Simulation summary

* Al2 Ge1 S1 (I-42d, No. 122), -1.5% biaxial strain in (110), no Poisson relaxation: DFT-HSE06 minimum optical phonon frequency ω_min at the Γ point (imaginary modes negative) 95.84 cm⁻¹
* Ga1 Nb1 Ru3 Ti1 (Amm2, No. 38), under uniaxial strain of +3% in the [001] direction: DFT-PBEsol minimum optical phonon frequency ω_min at the Γ point (imaginary modes negative) 118.2 cm⁻¹
* B2 H2 O3 Sn1 (P31m, No. 157), same cell size and shape as SnB2O3F2: r2SCAN+rVV10 minimum optical phonon frequency ω_min at the Γ point (imaginary modes negative) 141.8 cm⁻¹
* Ag1 Er2 Pd1 (P4/mmm, No. 123): PET-OMat-S (machine-learned potential) minimum optical phonon frequency ω_min at the Γ point (imaginary modes negative) 64.93 cm⁻¹
* PtTe (R-3m): rVV10 minimum optical phonon frequency ω_min at the Γ point (imaginary modes negative) 79.99 cm⁻¹
* In2 Mg6 N1 (Fm-3m, No. 225): PET-OMat-S (machine-learned potential) minimum optical phonon frequency ω_min at the Γ point (imaginary modes negative) 85.97 cm⁻¹
* Si5 Sn3 (P-43m, No. 215): DFT-r2SCAN minimum optical phonon frequency ω_min at the Γ point (imaginary modes negative) 74.87 cm⁻¹
* Ag1 O1 Se1 Y1 (R-3m, No. 166): DFT (LDA) minimum optical phonon frequency ω_min at the Γ point (imaginary modes negative) 81.58 cm⁻¹
* Ca1 O6 Pb1 S1 (P312, No. 149): vdW-DF2 minimum optical phonon frequency ω_min at the Γ point (imaginary modes negative) 52.83 cm⁻¹
* tetragonal AgInSe2, -4.5% [110] uniaxial strain, lateral dimensions fixed: DFT-HSE06 minimum optical phonon frequency ω_min at the Γ point (imaginary modes negative) 22.01 cm⁻¹
* Al1 Si2 Y2 (Immm, No. 71), biaxial ε_∥ = +0.5%, (001) plane: DFT-r2SCAN minimum optical phonon frequency ω_min at the Γ point (imaginary modes negative) 140.9 cm⁻¹
* Ag1 Ba1 Bi1 Sr1 (F-43m, No. 216), biaxial ε_∥ = +4.5%, (111) plane: DFT-HSE06 minimum optical phonon frequency ω_min at the Γ point (imaginary modes negative) 40.09 cm⁻¹